Simulation summary

At the r2SCAN+rVV10 level, hexafluorobutadiene adsorbed on fluorinated monoclinic HfO2(-111), with 18.3 F per nm² (undissociated, 0.76 molecules/nm²) (remark: the surface is metastable, as it has a lower form) shows a shortest F_ads–Hf_surf bond distance of 2.71 Å and a maximum change in C–F bond length upon adsorption of 0.038 Å.
According to hybrid DFT (HSE06), phosphorus incorporated on the titanium sublattice (P$_{Ti}$) in macedonite (TiPbO$_3$) has a distance between P and its nearest neighbor O in the +1 charge state of 1.53 Å, a Δr(P) from the lattice site, q = +1 of 0.49 Å, a distance between P and its nearest neighbor O in the 0 charge state of 1.53 Å, a Δr(P) from the lattice site, q = 0 of 0.49 Å, a distance between P and its nearest neighbor O in the -1 charge state of 1.57 Å and a Δr(P) from the lattice site, q = -1 of 0.44 Å.
According to transition-state theory on HSE06-D3(BJ)//r2SCAN+rVV10, the reaction N-H* + Hf(NMe2)4 → N-Hf(NMe2)3* + HNMe2 (Hf(NMe2)4 = tetrakis(dimethylamido)hafnium) at a full inhibitor layer of butylamine (bound by BuNH2 → C4H11N*; 1.7 per nm²) on NH$_2$/NH-terminated amorphous Si$_3$N$_4$ (4.3 NH$_2$/nm², 4.3 NH/nm²) (in-plane cell area 1.16 nm², pressure of the gas 10 Pa) (remark: not checked against measurements; its edge-sharing tetrahedra may be unusually reactive; one patch of a glass that a learned potential made; the reference layer relaxed to a lower form; the slab has a lower form; with estimated vibrations) has an Arrhenius activation energy for reaction from the adsorbed state (250 °C) of 0.42 eV, a log10 of the surface reaction rate constant relative to the adsorbed state, k in s⁻¹, T = 250 °C of 9.1, a log10 of the reverse rate constant in s⁻¹ at 250 °C of 6.7 and a log10 of the reaction probability at 250 °C of -3.8.
According to hybrid DFT (HSE06), the indium–vacancy pair (In$_{Si}$–Va$_{Si}$) in Si (ground-state structure at each charge state q) has a change in defect formation energy at -1.5% volumetric strain under hydrostatic deformation, charge state 0 of -118 meV, a change in defect formation energy at +1.5% volumetric strain under hydrostatic deformation, charge state 0 of 102 meV, a ΔE$_f$ at -2% biaxial strain in the (001) plane, lowest-energy defect orientation, q = 0 of -304 meV, a ΔE$_f$ at +2% biaxial strain in the (001) plane, lowest-energy defect orientation, q = 0 of 98 meV, a formation enthalpy change of the defect in charge state 0 with uniaxial loading along [110] to -1% strain, preferred orientation of -117 meV and a formation enthalpy change of the defect in charge state 0 with uniaxial loading along [110] to +1% strain, preferred orientation of -46 meV.
At the DFT (r2SCAN) level, an O atom (bonded to 3 In and 1 Zn; 2.58 Å from the defect) at interstitial H (charge -1; as H on metal; nearest metals Ga at 1.8 Å, In at 1.8 Å, Zn at 2.5 Å, In at 2.8 Å and Ga at 2.8 Å) in amorphous In-Ga-Zn oxide (In:Ga:Zn = 4:2:3) (remark: such values missed their lab check; a learned potential made the glass; usually not the lowest form at this charge) shows an electric quadrupole coupling constant C_Q of the O-17 nucleus of -2.24 MHz and a quadrupole asymmetry parameter η of 0.33.
According to CCSD(T)-corrected RPA+rSE//r2SCAN+rVV10, HfCl$_4$ on non-crystalline SiO$_2$ with 4.1 F per nm² (undissociated, 0.69 molecules/nm²) (remark: not checked against measurements; one small patch, and a learned potential made the glass; the surface is metastable, as it has a lower form) has an adsorption energy, negative when adsorption is favourable of -0.54 eV.
According to transition-state theory on r2SCAN+rVV10, the reaction NH2* + H* → NH* + H2(g) (elimination from an adsorbed fragment; the group's H leaves with the other site's H) at two neighbouring top atoms (Ga-NH2 and Ga-H) on GaN(0001) with co-adsorbed H on surrounding sites (fractional H surface coverage 0.75, slab supercell with 1.05 nm² surface area per side) (remark: not checked against measurements; the surface rearranged as it relaxed) has a log10 of the rate constant in s⁻¹ at 700 °C of 4.0, a log10 of the rate constant in s⁻¹ at 900 °C of 5.7 and a log10 of the rate constant in s⁻¹ at 1100 °C of 6.9.
According to r2SCAN on r2SCAN+rVV10 geometries, a surface Ir atom (bonded to H and 9 Ir; level with the adsorbate-free surface's top heavy atom) beside reacted HCHO (split into CHO (on Ir) and H (on Ir)) on clean Ir(111) (coverage = 0.98/nm2) (remark: other products may be lower) has an atoms-in-molecules (AIM) charge on Ir in the ground state of -0.02 e and a QTAIM charge of Ir in the presence of the core hole, including the hole's charge of -0.20 e.
At the RPBE + defect scattering theory level, off-center H on Al's site in RhAl (Pm-3m) (remark: not checked against measurements; may not be converged with the cell's size) shows a residual resistivity per atomic percent in the dilute limit of 3.66 μΩ cm per at.%.
According to DFT-LDA, wurtzite Al$_{0.67}$Sc$_{0.33}$N alloyed with Mg and Ti at 2.08% and 2.08% of the cation sites, respectively (zero pressure, one Al$_{30}$Sc$_{16}$TiMgN$_{48}$ SQS) has a v$_L$ along c at constant D of 8.39 km s⁻¹.
According to r2SCAN with a full core hole, an O atom (neighbours Ga at 1.83 Å (which has 5 O), Zn at 2.03 Å (4 O), In at 2.14 Å (6 O), In at 2.25 Å (5 O); 3.19 Å from the defect) at an O vacancy (charge 0; the missing O was bonded to 2 In and 1 Ga; nearest metals Ga at 1.6 Å, In at 1.8 Å, In at 2.4 Å, Ga at 3.3 Å and Zn at 3.4 Å) in a-InGaZnO$_4$ obtained at a quenching rate of 3 K ps⁻¹ (1 eV line broadening, absolute energy scale set by the measured peak of ZnO) (remark: not checked against measurements; a learned potential made the glass) has an O K-edge absorption cross section at the 1st of 2 peaks of 1.22 Mb and a cross section at the 2nd of 2 maxima in the O K-edge NEXAFS of 0.70 Mb.
According to hybrid DFT (HSE06), Cl on O's site in amorphous In-Ga-Zn oxide (In:Ga:Zn = 1:3:2) (at an O site originally bonded to Ga at 1.85 Å, In at 2.06 Å, In at 2.12 Å, Zn at 2.47 Å, Fermi level at the conduction band minimum, against ½Cl2 and ½O2) (remark: a learned potential made the glass; not checked against measurements; one site in one model) has a charged-state formation energy (q = +1) of 2.70 eV.
According to r2SCAN+rVV10, the etch reaction SnO2(s) + 4 HCOOH(g) → Sn(HCOO)4(g) + 2 H2O(g) of bulk crystalline SnO$_2$ (P42/mnm) has a ΔE$_{rxn}$ per atom removed (overall reaction) of 0.32 eV.
At the r2SCAN+rVV10 level, hexafluorobutadiene adsorbed on Ge(100)-(2×1), with one H on each dimer atom (undissociated, 0.78 molecules/nm²) (remark: at best metastable, as a reacted form is lower in r2SCAN+rVV10) shows a nearest nonbonded approach of adsorbate F to surface Ge of 3.35 Å.
According to TASK on r2SCAN geometries, As-site-doped InAs (F-43m) with 2.8×10²⁰ Se atoms per cm³ (1.56% of that sublattice) (neutral dopants in a periodic supercell, lattice constants fixed at the undoped r2SCAN+rVV10 values, without SOC) (remark: the same calculation in HSE06 missed its lab check; the sampled k-points may miss some valleys) has an optical gap widening in a charged cell of the undoped host with as many extra electrons and a uniform positive background of 1.221 eV, a m*$_{opt}$ (undoped host + jellium, same electron concentration) of 0.255 m_e and a Drude plasma frequency of the pristine host with the same electron concentration and a uniform compensating background of 1.23 eV.
According to DFT (PBEsol), hafnium-alloyed rutile TiO$_2$ containing 1 Hf in place of Ti per 8 formula units ((110) film clamped to the lattice of SnO2, space group P1, the ideal rutile cell's axes a ≤ b, single domain at 0 K and fixed strain) (remark: the same calculation in r2SCAN+rVV10 missed its lab check; functionals give different space groups; for one orientation of the dopants; seems to include a switch that may be irreversible; the cell is polar, so this may be a frozen ferroelectric's response; undoped rutile TiO2 comes out much too soft) has a cross-plane relative permittivity ε$_r$ from the D–E chord between ±1 MV/cm of 87.7, an induced OOP polarization at 1 MV/cm (dielectrically stiffer sense) of 5.77 μC/cm² and a stored energy density U (E = 1 MV/cm, out of plane, stiffer polarity) of 2.84 J/cm³.
According to PBEsol ΔSCF on r2SCAN+rVV10 geometries, an Al atom (bonded to C and 2 Cl, and to 2 Ru and Al of the surface) of intact adsorbed AlMeCl2 on pristine RuAl (110) facet (coverage = 1.00/nm2) (remark: its lab check passed, but had no case like this; at best metastable, as a reacted form is lower) has an Al 2p3/2 CLS relative to the substrate component of 1.48 eV.
At the HSE06 on r2SCAN+rVV10 geometries level, polar orthorhombic HfO$_2$ (space group 29) with cation-site B at 6.25% and compensating O vacancies on 1.56% of the O sublattice (zero external stress, single Hf$_{30}$B$_2$O$_{63}$ SQS cell, concerted ferroelectric switching via tetragonal geometry) (remark: not checked against measurements; the tetragonal structure is distorted) shows a polarization reversal barrier of 76.3 meV per formula unit.
According to r2SCAN+rVV10, the etch step *PtCl2 + *Cl → PtCl3(g) (the Pt is an adatom, and takes Cl from the terrace) on Pt(111) bearing 5.6 terrace Cl per nm² (periodic surface cell, 1.07 nm² in area) (remark: its electronic state is in doubt) has a zero-point correction to the activation barrier of -0.01 eV.
According to DFT (PBEsol), the (111) face of palladium has a work function Φ of 5.40 eV.
At the vdW-DF2 level, enol Hacac on the unpassivated ruthenium (0001) surface (undissociated, 0.99 molecules/nm²) (remark: the same calculation in r2SCAN+rVV10 missed its lab check) shows an adsorption energy, negative when adsorption is favourable of -0.72 eV.
According to r2SCAN+rVV10, the etch step (*Ge)(*GeF)(*Si)SiF + HF(g) → (*Ge)(*Si)SiF2 + *GeHF (HF breaking the Si-Ge dimer bond) on Si$_{0.5}$Ge$_{0.5}$(100)-2×1 capped with one F per dimer atom (four-coordinate silicon site, initial bond distances 1.59 Å to fluorine, 2.36 Å to silicon, 2.39 and 2.47 Å to germanium, 1.22 nm² cell) (remark: this method missed its lab check on barriers; one random arrangement of the alloy) has a reaction barrier with respect to the adsorbed reactant of 1.33 eV, an apparent activation barrier relative to the separated reactants of 0.83 eV and a reverse barrier of 2.61 eV.
At the scalar-relativistic r2SCAN level, the cobalt–iridium neutral-atom pair in isolation (Φ = V/V$_C$, with V$_C$ the bare-nucleus Coulomb repulsion, lowest electronic state found) (remark: not checked against measurements) shows a V(r)/[Z₁Z₂e²/(4πε₀r)] at a separation of 0.35 Å of 0.0868, a V(r)/[Z₁Z₂e²/(4πε₀r)] at a separation of 0.4 Å of 0.0670, a V(r)/[Z₁Z₂e²/(4πε₀r)] at a separation of 0.45 Å of 0.0527, a V(r)/[Z₁Z₂e²/(4πε₀r)] at a separation of 0.5 Å of 0.0421, a V(r)/[Z₁Z₂e²/(4πε₀r)] at a separation of 0.6 Å of 0.0270 and a V(r)/[Z₁Z₂e²/(4πε₀r)] at a separation of 0.7 Å of 0.0170.
At the LDA on r2SCAN+rVV10 geometries level, a freestanding (210)-oriented brookite (Pbca) TiO$_2$ film 2 cation layers thick (clean slab, indexed to a 9.2 × 5.4 × 5.1 Å bulk cell) (remark: not checked against measurements) shows a γ$_{surf}$ (mean of both faces) of 0.86 J/m^2 and a size of the vacuum-level shift from one face to the other of 0.00 eV.